Relaxed structures from a DFT study of these cases:
- interstitial B in Mo3Al (Pm-3n)
- a neutral Al vacancy in Mo3Al (Pm-3n)
- B trapped at a vacancy of Al in Mo3Al (Pm-3n)
- a neutral Mo vacancy in Mo3Al (Pm-3n)
- B trapped at a vacancy of Mo in Mo3Al (Pm-3n)
- B migration by the interstitial mechanism in Mo3Al (Pm-3n)

They can include metastable forms, forms that only their symmetry keeps from distorting, and reference structures, such as a clean host or a free molecule. Many lattices were held, and may come from another functional. Learned potentials proposed many of the starting structures, and made any amorphous part.

A supercell (32 Al, 1 B and 96 Mo atoms), relaxed in r2SCAN:
129
Lattice="9.9002 0 9.9002 0 9.9002 9.9002 -9.9002 -9.9002 0" pbc="T T T"
Mo -1.281 -0.062 2.434
Mo 1.206 -0.025 2.448
Al -7.435 -7.442 2.491
Mo -3.695 -4.952 2.459
Mo -6.159 -4.945 2.492
Al -2.481 -2.498 2.462
Mo -0.343 2.287 3.565
Mo -4.909 -7.405 3.722
Mo -4.942 -2.453 3.71
Mo -0.002 -2.483 3.704
B -8.664 -6.699 4.221
Al -4.962 -9.881 4.942
Mo -2.436 -6.194 4.946
Mo -2.491 -1.247 4.941
Mo 2.47 -1.224 4.943
Al -0.022 -0.037 4.941
Mo -2.531 1.219 4.948
Al -4.799 -4.878 4.953
Mo -2.429 -3.702 4.951
Mo -7.369 -3.638 4.979
Mo 2.44 1.277 4.959
Al 0.009 4.932 4.965
Mo -7.085 -6.042 5.135
Mo 0.034 2.465 6.147
Mo -4.896 -7.425 6.205
Mo 0.006 -2.469 6.189
Mo -4.937 -2.447 6.202
Al -2.458 -7.428 7.412
Mo -3.685 -4.94 7.447
Mo -1.223 -4.945 7.426
Mo 1.242 -4.949 7.434
Al -7.414 -2.45 7.441
Al -2.465 -2.465 7.427
Al 2.471 -2.471 7.426
Mo -6.187 0.013 7.431
Mo -3.714 0.009 7.431
Mo -1.239 0.017 7.418
Mo 1.237 0.009 7.415
Mo 3.713 0.006 7.407
Mo 6.187 -0.008 7.415
Al -2.465 2.481 7.404
Mo -1.226 4.949 7.409
Mo 1.268 4.976 7.449
Mo -6.146 -4.91 7.485
Al 2.496 2.483 7.461
Mo -0.004 -7.429 8.636
Mo 0.004 2.48 8.648
Mo -4.934 -2.454 8.675
Mo 0.002 -2.475 8.667
Mo 4.944 -2.478 8.657
Mo -4.949 2.48 8.668
Mo 4.964 2.482 8.671
Mo 0 7.417 8.655
Mo -2.484 -6.187 9.877
Mo 2.472 -6.194 9.922
Al -0.002 -4.952 9.913
Al 4.946 -4.949 9.897
Mo -2.47 -3.71 9.901
Mo 2.47 -3.721 9.911
Mo 7.408 -1.252 9.878
Mo -7.426 -1.231 9.906
Mo -2.471 -1.235 9.9
Mo 2.472 -1.244 9.899
Al -4.95 0.013 9.908
Al 0.001 -0.004 9.895
Al 4.938 -0.004 9.889
Mo -7.434 1.239 9.908
Mo -2.469 1.24 9.889
Mo 2.467 1.235 9.893
Mo 7.411 1.222 9.871
Mo -2.473 3.711 9.888
Mo 2.475 3.719 9.907
Al 0 4.944 9.894
Al 4.953 4.962 9.922
Mo -2.474 6.181 9.886
Mo 2.473 6.197 9.912
Mo -0.058 -7.455 11.061
Mo -4.954 -2.461 11.143
Mo 0.003 -2.488 11.144
Mo 4.944 -2.479 11.133
Mo -4.947 2.486 11.146
Mo -0.001 2.471 11.126
Mo 4.902 2.472 11.126
Mo 0 7.412 11.127
Al 7.273 2.47 12.302
Mo -1.269 -4.97 12.369
Mo 1.237 -5.006 12.429
Al -2.473 -2.475 12.373
Al 2.476 -2.489 12.376
Mo -6.201 0.015 12.375
Mo -3.715 0.002 12.378
Mo -1.241 -0.007 12.37
Mo 1.231 -0.01 12.372
Mo 3.696 -0.002 12.369
Mo 6.159 -0.024 12.364
Al -2.463 2.47 12.366
Al 2.454 2.473 12.373
Mo -1.228 4.944 12.37
Mo 1.237 4.952 12.372
Mo 3.702 4.954 12.38
Mo 6.168 4.963 12.376
Al 2.473 7.43 12.38
Mo 0.002 -2.498 13.617
Mo 0.004 2.47 13.605
Mo 4.909 2.478 13.618
Mo 4.946 7.436 13.612
Mo -2.478 -1.245 14.843
Al -0.003 -0.009 14.842
Mo -2.463 1.228 14.841
Mo 7.382 3.702 14.829
Mo 7.421 6.178 14.838
Mo 2.477 -1.213 14.852
Al 4.931 0.011 14.852
Mo 2.465 1.249 14.852
Mo 2.47 3.719 14.854
Al 0.019 4.951 14.851
Al 4.936 4.958 14.854
Mo 2.475 6.198 14.853
Mo 0.008 -2.485 16.085
Mo 0.009 2.472 16.075
Mo 4.936 2.483 16.095
Mo 4.942 7.435 16.083
Mo -1.24 -0.008 17.311
Mo 1.237 0.005 17.319
Al 2.477 2.482 17.333
Mo 6.189 4.946 17.321
Mo 3.713 4.954 17.33
Al 7.423 7.416 17.311
Al 9.888 9.881 19.774

A supercell (31 Al, 1 B and 96 Mo atoms), relaxed in r2SCAN:
128
Lattice="9.9002 0 9.9002 0 9.9002 9.9002 -9.9002 -9.9002 0" pbc="T T T"
Al -4.95 -4.95 0
B -0.004 -0.001 0.001
Mo -1.228 0 2.41
Mo 1.227 0 2.41
Al -7.428 -7.428 2.473
Mo -6.188 -4.951 2.475
Mo -3.713 -4.949 2.475
Al -2.473 -2.472 2.473
Mo -4.952 -7.426 3.713
Mo -4.949 -2.475 3.713
Mo 0 -2.474 3.708
Mo 0 2.474 3.708
Mo -7.426 -6.187 4.949
Mo -2.475 -3.713 4.949
Mo -2.473 -1.236 4.945
Mo 2.471 -1.236 4.944
Al 0 0 4.916
Mo -2.472 1.236 4.943
Mo 2.472 1.236 4.944
Mo -2.475 -6.187 4.953
Al 0 -4.95 4.951
Al -4.95 -4.95 4.951
Mo -7.426 -3.713 4.952
Al -4.95 0 4.95
Al 4.95 0 4.951
Al 0 4.95 4.95
Mo -4.949 -7.425 6.188
Mo -4.953 -2.474 6.188
Mo -0.001 -2.472 6.186
Mo 0 2.473 6.186
Al -2.473 -7.428 7.429
Mo -3.713 -4.952 7.426
Mo -1.236 -4.956 7.428
Mo 1.235 -4.957 7.429
Mo -6.188 -4.948 7.426
Al -7.428 -2.472 7.428
Al -2.477 -2.476 7.425
Al 2.475 -2.476 7.425
Mo -6.193 0.001 7.426
Mo -3.715 0 7.428
Mo -1.236 0 7.419
Mo 1.235 0 7.419
Mo 3.714 0 7.428
Mo 6.192 0 7.427
Al -2.476 2.476 7.425
Al 2.476 2.476 7.425
Mo -1.236 4.957 7.428
Mo 1.236 4.957 7.429
Mo -0.001 -7.49 8.673
Mo -4.957 -2.472 8.665
Mo 0 -2.482 8.665
Mo 4.957 -2.473 8.665
Mo -4.957 2.472 8.665
Mo 0 2.481 8.665
Mo 4.957 2.472 8.665
Mo 0 7.49 8.674
Mo -2.475 -6.192 9.901
Mo 2.474 -6.193 9.901
Al 0 -4.985 9.901
Mo -2.473 -3.715 9.901
Mo 2.473 -3.715 9.901
Mo -7.491 -1.227 9.901
Mo -2.482 -1.235 9.901
Mo 2.481 -1.235 9.901
Mo 7.49 -1.227 9.901
Al -4.985 0 9.901
Al 0 0 9.901
Al 4.984 0 9.901
Mo -7.491 1.227 9.9
Mo -2.482 1.235 9.9
Mo 2.481 1.236 9.901
Mo 7.49 1.228 9.9
Mo -2.473 3.715 9.901
Mo 2.472 3.715 9.901
Al 0 4.985 9.9
Al 4.95 4.95 9.901
Mo -2.474 6.192 9.9
Mo 2.474 6.193 9.9
Mo -0.001 -7.491 11.128
Mo -4.958 -2.472 11.136
Mo -0.001 -2.481 11.136
Mo 4.956 -2.472 11.137
Mo -4.957 2.473 11.136
Mo 0 2.482 11.136
Mo 4.956 2.473 11.136
Mo 0 7.49 11.128
Mo -1.236 -4.956 12.372
Mo 1.235 -4.957 12.373
Al -2.477 -2.476 12.376
Al 2.475 -2.476 12.377
Mo -6.193 0.001 12.375
Mo -3.715 0 12.374
Mo -1.236 0 12.382
Mo 1.235 0 12.382
Mo 3.714 0 12.373
Mo 6.192 -0.001 12.375
Al -2.476 2.476 12.377
Al 2.476 2.476 12.376
Al 7.427 2.472 12.373
Mo 6.187 4.948 12.375
Mo -1.236 4.957 12.373
Mo 1.235 4.956 12.373
Mo 3.712 4.952 12.375
Al 2.472 7.428 12.373
Mo 0 -2.473 13.615
Mo 0 2.472 13.616
Mo 4.952 2.474 13.613
Mo 4.948 7.425 13.613
Mo 7.425 3.713 14.849
Mo 2.474 6.187 14.849
Mo -2.473 -1.236 14.858
Mo 2.472 -1.236 14.858
Al 0 0 14.885
Mo -2.472 1.236 14.858
Mo 2.472 1.236 14.857
Mo 2.474 3.713 14.853
Al 4.949 4.95 14.851
Mo 7.425 6.188 14.852
Mo -0.001 -2.474 16.093
Mo -0.001 2.475 16.093
Mo 4.948 2.475 16.088
Mo 4.951 7.426 16.088
Al 2.472 2.472 17.328
Mo 3.712 4.949 17.326
Mo 6.187 4.952 17.326
Al 7.427 7.428 17.328
Mo -1.227 0 17.392
Mo 1.227 0 17.391

A supercell (32 Al, 1 B and 95 Mo atoms), relaxed in r2SCAN:
128
Lattice="9.9002 0 9.9002 0 9.9002 9.9002 -9.9002 -9.9002 0" pbc="T T T"
Al -4.952 -4.95 0.001
Al -7.433 -7.422 2.476
Mo -3.716 -4.954 2.478
Mo -6.189 -4.947 2.48
Al -2.475 -2.466 2.477
Mo -1.068 -0.009 2.467
B 1.242 0.635 3.122
Mo -4.974 -7.42 3.72
Mo -4.941 -2.472 3.712
Mo -0.019 -2.495 3.709
Mo 0.018 2.483 3.754
Mo 2.455 -1.234 4.906
Al -4.932 -0.002 4.941
Al 4.918 0.005 4.93
Mo -7.425 -6.157 4.97
Mo -2.481 -6.194 4.953
Al -4.947 -4.945 4.956
Mo -7.424 -3.701 4.951
Mo -2.471 -3.717 4.951
Mo -2.451 -1.238 4.957
Al 0.007 -0.005 4.962
Mo -2.451 1.239 4.961
Mo 2.457 1.274 4.966
Mo -4.952 -7.422 6.193
Mo -4.945 -2.471 6.188
Mo -0.008 -2.48 6.192
Mo -0.001 2.489 6.223
Al -2.473 -7.433 7.432
Mo -3.708 -4.956 7.433
Mo -1.235 -4.957 7.431
Mo 1.236 -4.953 7.426
Mo -6.185 -4.949 7.431
Al -7.424 -2.477 7.416
Al -2.475 -2.48 7.431
Al 2.466 -2.469 7.407
Mo -6.186 0 7.42
Mo -3.713 -0.002 7.429
Mo -1.239 0.001 7.434
Mo 1.236 0.005 7.434
Mo 3.709 0.003 7.424
Mo 6.185 -0.003 7.418
Al -2.48 2.477 7.435
Al 2.476 2.484 7.446
Mo -1.242 4.95 7.432
Mo 1.237 4.954 7.436
Mo 0.01 -7.443 8.664
Mo -4.948 -2.478 8.662
Mo 0 -2.484 8.666
Mo 4.942 -2.475 8.658
Mo -4.956 2.47 8.664
Mo -0.004 2.471 8.681
Mo 4.957 2.47 8.668
Mo 0.002 7.417 8.656
Mo -2.46 -6.201 9.912
Mo 2.481 -6.189 9.899
Al 0.007 -4.973 9.911
Mo -2.469 -3.723 9.906
Mo 2.475 -3.715 9.896
Mo -7.39 -1.252 9.855
Mo -2.487 -1.245 9.911
Mo 2.479 -1.24 9.898
Mo 7.446 -1.244 9.9
Al -4.955 -0.003 9.917
Al -0.005 -0.009 9.91
Al 4.972 -0.003 9.905
Mo -7.41 1.228 9.886
Mo -2.486 1.232 9.909
Mo 2.481 1.229 9.907
Mo 7.464 1.224 9.907
Mo -2.483 3.707 9.91
Mo 2.479 3.706 9.908
Al -0.003 4.935 9.904
Al 4.956 4.944 9.904
Mo -2.477 6.182 9.902
Mo 2.472 6.174 9.897
Al 0.05 9.859 9.912
Mo 0.019 -7.473 11.145
Mo -4.974 -2.48 11.136
Mo -0.006 -2.482 11.141
Mo 4.958 -2.47 11.136
Mo -4.976 2.477 11.142
Mo -0.005 2.465 11.148
Mo 4.975 2.462 11.142
Mo -0.039 7.374 11.128
Al 2.421 7.431 12.339
Mo -1.235 -4.957 12.383
Mo 1.237 -4.949 12.384
Al -2.499 -2.476 12.379
Al 2.478 -2.471 12.371
Mo -6.36 -0.017 12.375
Mo -3.789 -0.001 12.377
Mo -1.26 -0.008 12.377
Mo 1.236 -0.004 12.379
Mo 3.733 -0.005 12.373
Mo 6.262 -0.004 12.38
Al 7.457 2.448 12.385
Al -2.495 2.461 12.379
Al 2.487 2.467 12.377
Mo -1.241 4.94 12.379
Mo 1.234 4.932 12.376
Mo 6.189 4.936 12.379
Mo 3.709 4.953 12.374
Mo -0.008 -2.475 13.61
Mo -0.005 2.464 13.616
Mo 4.968 2.466 13.614
Mo 4.91 7.425 13.603
Mo -2.501 -1.238 14.844
Mo 2.478 -1.233 14.847
Al -0.013 -0.004 14.848
Mo -2.493 1.232 14.848
Mo 2.479 1.235 14.844
Al -0.002 4.941 14.849
Al 4.945 4.95 14.849
Mo 2.464 6.183 14.836
Mo 2.475 3.71 14.851
Mo 7.425 3.713 14.857
Al 9.898 4.964 14.865
Mo 7.416 6.188 14.851
Mo -0.005 -2.473 16.088
Mo -0.003 2.471 16.091
Mo 4.953 2.472 16.088
Mo 4.933 7.43 16.08
Mo -1.236 -0.006 17.332
Mo 1.239 -0.005 17.314
Al 2.474 2.469 17.322
Mo 3.708 4.951 17.323
Mo 6.182 4.952 17.327
Al 7.418 7.423 17.325

A supercell (32 Al, 1 B and 95 Mo atoms), relaxed in r2SCAN:
128
Lattice="9.9002 0 9.9002 0 9.9002 9.9002 -9.9002 -9.9002 0" pbc="T T T"
Al -4.947 -4.949 0
Mo -1.274 -0.002 2.387
Al 1.233 0.002 2.404
Al -7.432 -7.449 2.476
Mo -6.187 -4.961 2.475
Mo -3.711 -4.943 2.475
Al -2.479 -2.47 2.471
Mo -4.957 -7.42 3.715
Mo -4.949 -2.471 3.713
Mo -0.01 -2.463 3.708
Mo -0.009 2.464 3.71
Mo -7.423 -6.18 4.945
Mo -2.474 -3.709 4.948
Mo 2.489 -1.241 4.94
Al 0.004 0.001 4.906
Mo -2.467 1.235 4.948
Mo 2.487 1.242 4.942
Mo -2.47 -6.184 4.952
Al -4.948 -4.947 4.951
Al 0.003 -4.944 4.95
Mo -7.428 -3.712 4.957
Mo -2.466 -1.235 4.95
Al -4.948 -0.001 4.954
Al 0.002 4.945 4.951
Mo -4.947 -7.424 6.187
Mo -4.956 -2.473 6.19
Mo -0.004 -2.467 6.193
Mo -0.003 2.468 6.193
Al -2.478 -7.427 7.425
Mo -3.714 -4.952 7.426
Mo -1.236 -4.956 7.428
Mo 1.235 -4.956 7.429
Mo -6.188 -4.948 7.427
Al -7.432 -2.473 7.432
Al -2.479 -2.476 7.427
Al 2.472 -2.475 7.421
Mo -6.197 0.001 7.435
Mo -3.718 0 7.435
Mo -1.238 0.001 7.412
Mo 1.234 0 7.414
Mo 3.711 -0.001 7.423
Mo 6.19 0 7.422
Al -2.479 2.477 7.426
Al 2.473 2.475 7.422
Mo -1.236 4.956 7.428
Mo 1.235 4.955 7.43
Mo -0.007 -7.493 8.663
Mo -4.956 -2.471 8.667
Mo 0.001 -2.485 8.665
Mo 4.951 -2.474 8.663
Mo -4.956 2.47 8.667
Mo 0.001 2.485 8.666
Mo 4.952 2.473 8.664
Mo -0.006 7.494 8.663
Mo -2.476 -6.194 9.9
Mo 2.478 -6.186 9.905
Al -4.948 -4.951 9.899
Al 0.002 -4.989 9.903
Mo -2.469 -3.717 9.901
Mo 2.472 -3.715 9.896
Mo -7.488 -1.234 9.914
Mo -2.482 -1.236 9.905
Mo 2.478 -1.235 9.9
Mo 7.494 -1.229 9.894
Al -4.984 0 9.905
Al -0.001 0 9.896
Al 4.985 0 9.899
B 9.833 -0.004 9.868
Mo -7.488 1.233 9.914
Mo -2.482 1.236 9.905
Mo 2.479 1.235 9.901
Mo 7.494 1.23 9.894
Mo -2.471 3.716 9.901
Mo 2.471 3.714 9.897
Al 0.001 4.989 9.902
Mo -2.475 6.194 9.899
Mo 2.478 6.185 9.905
Mo -0.009 -7.512 11.116
Mo -4.965 -2.475 11.136
Mo 0.001 -2.483 11.137
Mo 4.953 -2.469 11.136
Mo -4.965 2.476 11.136
Mo 0.001 2.483 11.136
Mo 4.953 2.469 11.135
Mo -0.008 7.51 11.115
Mo -1.232 -4.964 12.373
Mo 1.236 -4.968 12.373
Al -2.48 -2.48 12.376
Al 2.476 -2.483 12.377
Mo -6.139 -0.002 12.386
Mo -3.702 0 12.373
Mo -1.223 0 12.382
Mo 1.236 -0.001 12.382
Mo 3.7 0 12.375
Mo 6.182 0 12.373
Al -2.479 2.48 12.376
Al 2.476 2.482 12.377
Al 7.422 2.469 12.371
Mo 6.189 4.941 12.374
Mo -1.232 4.966 12.374
Mo 1.237 4.966 12.372
Mo 3.713 4.963 12.374
Al 2.466 7.446 12.375
Mo 0.002 -2.477 13.612
Mo 0.002 2.477 13.613
Mo 4.951 2.47 13.614
Mo 4.941 7.42 13.615
Mo 7.425 3.709 14.847
Mo 2.478 6.18 14.846
Mo -2.471 -1.237 14.852
Mo 2.469 -1.235 14.86
Al -4.939 0.001 14.853
Al 0 0 14.887
Mo -2.47 1.238 14.852
Mo 2.47 1.235 14.859
Mo 2.472 3.713 14.855
Al 4.953 4.946 14.851
Mo 7.429 6.184 14.851
Mo 0.001 -2.479 16.091
Mo -0.001 2.479 16.092
Mo 4.943 2.474 16.09
Mo 4.952 7.425 16.087
Al 2.468 2.471 17.332
Mo 3.713 4.948 17.326
Mo 6.188 4.951 17.327
Al 7.423 7.427 17.325
Mo -1.229 0 17.392
Mo 1.224 0 17.401
